Simulation summary

V3W [Fm-3m] by r²SCAN -> ε2^inter(3 eV) 21, ε2^inter(5 eV) 15
Al2MnTi [P4/mmm] by r²SCAN -> ε2^inter(0.5 eV) 43, ε2^inter(0.75 eV) 42, ε2^inter(1 eV) 31, ε2^inter(1.25 eV) 23, ε2^inter(1.5 eV) 19, ε2^inter(2 eV) 15
Nb2N3 [Pnma] by r²SCAN -> ε2^inter(3 eV) 12, ε2^inter(5 eV) 13
AuCu3Pd4 [Pmma] by r²SCAN -> ε2^inter(3 eV) 11, ε2^inter(5 eV) 5.4